At the PBEsol+DMFT level, a (0 1 0)-oriented surface of NiRh$_{2}$ in Pmmn (9.2 Å thick film) shows a highest long-lived on-site d-electron moment in the paramagnetic (PM) phase of 0.464 μB, a maximum equal-time d-shell moment of 1.332 μB and a quasiparticle mass enhancement of 1.639.
According to PBEsol+DMFT, a two-dimensional crystal of C$_{2}$MnO$_{6}$ in R$\bar{3}$ (4 monolayers) has a highest long-lived on-site d-electron moment in the paramagnetic (PM) phase of 2.975 μB and a maximum equal-time d-shell moment of 3.172 μB.
At the PBEsol+DMFT level, Co$_{2}$Cu$_{3}$NiRu in Amm2 shows a highest long-lived on-site d-electron moment in the paramagnetic (PM) phase of 0.712 μB, a maximum equal-time d-shell moment of 1.603 μB and a quasiparticle mass enhancement of 1.644.
According to PBEsol+DMFT, P substituting for S in CoTeS2 in R-3m (7.14% P) has a highest long-lived on-site d-electron moment in the paramagnetic (PM) phase of 0.125 μB and a maximum equal-time d-shell moment of 1.309 μB.
According to PBEsol+DMFT, S$_{8}$V$_{5}$ in C2/m has a highest long-lived on-site d-electron moment in the paramagnetic (PM) phase of 1.885 μB and a maximum equal-time d-shell moment of 2.358 μB.
According to PBEsol+DMFT, a (1 1 0)-oriented surface of FeNi$_{3}$ in P4/mmm (3.5 Å thick film) has a highest long-lived on-site d-electron moment in the paramagnetic (PM) phase of 2.749 μB and a maximum equal-time d-shell moment of 2.892 μB.
At the PBEsol+DMFT level, BaMnNiP$_{2}$ in I$\bar{4}$m2 shows a highest long-lived on-site d-electron moment in the paramagnetic (PM) phase of 0.602 μB, a maximum equal-time d-shell moment of 2.084 μB and a quasiparticle mass enhancement of 1.436.
According to PBEsol+DMFT, a (1 1 0)-oriented surface of LaNb$_{2}$O$_{6}$ in C2/m (3.7 Å thick film) has a highest long-lived on-site d-electron moment in the paramagnetic (PM) phase of 0.317 μB and a maximum equal-time d-shell moment of 1.425 μB.
According to PBEsol+DMFT, Ba2CrNbO6 in Fm-3m (remark: not the ground state) has a highest long-lived on-site d-electron moment in the paramagnetic (PM) phase of 2.902 μB and a maximum equal-time d-shell moment of 3.057 μB.
According to PBEsol+DMFT, γ2-Mn5Al8 in R3m has a highest long-lived on-site d-electron moment in the paramagnetic (PM) phase of 2.338 μB and a maximum equal-time d-shell moment of 2.862 μB.
At the PBEsol+DMFT level, AsNi$_{5}$Zr in P4/mmm shows a highest long-lived on-site d-electron moment in the paramagnetic (PM) phase of 0.045 μB and a maximum equal-time d-shell moment of 1.022 μB.
According to PBEsol+DMFT, the point defect V$_{Ir}^{0}$ in FeIrRhSc in F$\bar{4}$3m (supercell of 32 atoms) has a highest long-lived on-site d-electron moment in the paramagnetic (PM) phase of 2.951 μB and a maximum equal-time d-shell moment of 3.084 μB.
At the PBEsol+DMFT level, Fe substituting for Mn in HfMn4Al in F-43m (1 in 16) shows a highest long-lived on-site d-electron moment in the paramagnetic (PM) phase of 1.471 μB and a maximum equal-time d-shell moment of 2.490 μB.
At the PBEsol+DMFT level, Ta substituting for Nb in ZrNbAlC in P63mc (1 in 8) shows a highest long-lived on-site d-electron moment in the paramagnetic (PM) phase of 0.057 μB and a maximum equal-time d-shell moment of 1.691 μB.
At the PBEsol+DMFT level, Ga$_{2}$PdRu in Fm$\bar{3}$m shows a highest long-lived on-site d-electron moment in the paramagnetic (PM) phase of 0.108 μB and a maximum equal-time d-shell moment of 1.439 μB.
At the PBEsol+DMFT level, the point defect Nb$_{Ti}$ in MnTe$_{4}$Ti in P$\bar{3}$m1 (1 out of 4) shows a highest long-lived on-site d-electron moment in the paramagnetic (PM) phase of 3.096 μB and a maximum equal-time d-shell moment of 3.332 μB.
At the PBEsol+DMFT level, CuMnRhSe$_{4}$ in Imma (remark: not the ground state) shows a highest long-lived on-site d-electron moment in the paramagnetic (PM) phase of 3.408 μB and a maximum equal-time d-shell moment of 3.614 μB.
According to PBEsol+DMFT, Fe$_{4}$PdPt$_{4}$ in I4/mmm has a highest long-lived on-site d-electron moment in the paramagnetic (PM) phase of 2.742 μB and a maximum equal-time d-shell moment of 2.919 μB.
According to PBEsol+DMFT, the point defect Ge$_{Ti}$ in L12 Co$_{3}$Ti (12.5% Ge substitution) has a highest long-lived on-site d-electron moment in the paramagnetic (PM) phase of 0.389 μB and a maximum equal-time d-shell moment of 1.614 μB.
At the PBEsol+DMFT level, AsBiPd$_{5}$ in P4/mmm shows a highest long-lived on-site d-electron moment in the paramagnetic (PM) phase of 0.025 μB and a maximum equal-time d-shell moment of 0.714 μB.
At the PBEsol+DMFT level, the point defect Si$_{As}$ in AsLaORh in P4/nmm (1 out of 8) shows a highest long-lived on-site d-electron moment in the paramagnetic (PM) phase of 0.123 μB and a maximum equal-time d-shell moment of 1.218 μB.
At the PBEsol+DMFT level, Fe3RuCo2Ni2 in Fmm2 shows a highest long-lived on-site d-electron moment in the paramagnetic (PM) phase of 1.916 μB and a maximum equal-time d-shell moment of 2.422 μB.
At the PBEsol+DMFT level, MnSe$_{4}$Y$_{2}$ in Fd$\bar{3}$m shows a highest long-lived on-site d-electron moment in the paramagnetic (PM) phase of 4.811 μB and a maximum equal-time d-shell moment of 4.831 μB.
According to PBEsol+DMFT, a (1 1 0)-oriented surface of NiO$_{4}$V in C2/c (13.6 Å thick film) has a highest long-lived on-site d-electron moment in the paramagnetic (PM) phase of 1.757 μB and a maximum equal-time d-shell moment of 1.830 μB.
At the PBEsol+DMFT level, the point defect O$_{N}$ (site 4 of 6) in N$_{6}$TiVW$_{4}$ in Pm (1 out of 12) shows a highest long-lived on-site d-electron moment in the paramagnetic (PM) phase of 0.229 μB and a maximum equal-time d-shell moment of 1.749 μB.
According to PBEsol+DMFT, a (0 1 0)-oriented surface of CFe$_{2}$Ge$_{2}$ScY in Cm (7.7 Å thick film) has a highest long-lived on-site d-electron moment in the paramagnetic (PM) phase of 0.851 μB, a maximum equal-time d-shell moment of 1.903 μB and a quasiparticle mass enhancement of 1.491.
At the PBEsol+DMFT level, the point defect Pd$_{Ni}$ in ClHNiO in Cm (1 out of 9) shows a highest long-lived on-site d-electron moment in the paramagnetic (PM) phase of 1.875 μB and a maximum equal-time d-shell moment of 1.908 μB.
According to PBEsol+DMFT, a (0 1 0)-oriented surface of AsNbP$_{2}$Ta$_{2}$ in Amm2 (5.0 Å thick film) has a highest long-lived on-site d-electron moment in the paramagnetic (PM) phase of 0.102 μB, a maximum equal-time d-shell moment of 1.686 μB and a quasiparticle mass enhancement of 1.020.
At the PBEsol+DMFT level, the point defect Pd$_{Hg}$ in α-HgS (1 out of 12) shows a highest long-lived on-site d-electron moment in the paramagnetic (PM) phase of 0.029 μB and a maximum equal-time d-shell moment of 0.839 μB.
According to PBEsol+DMFT, the point defect V$_{S}^{0}$ (site 3 of 3) in FeMn$_{2}$S$_{4}$ in Cm (supercell of 28 atoms) has a highest long-lived on-site d-electron moment in the paramagnetic (PM) phase of 4.188 μB and a maximum equal-time d-shell moment of 4.261 μB.
At the PBEsol+DMFT level, a (001)-oriented slab of MgNiSc (roughly 8 angstroms thick, using the ordered phase's crystallographic axes) shows a highest long-lived on-site d-electron moment in the paramagnetic (PM) phase of 0.039 μB, a maximum equal-time d-shell moment of 0.993 μB and a quasiparticle mass enhancement of 1.049.
According to PBEsol+DMFT, SrRh6GeAs3 in P-6m2 has a highest long-lived on-site d-electron moment in the paramagnetic (PM) phase of 0.063 μB and a maximum equal-time d-shell moment of 1.206 μB.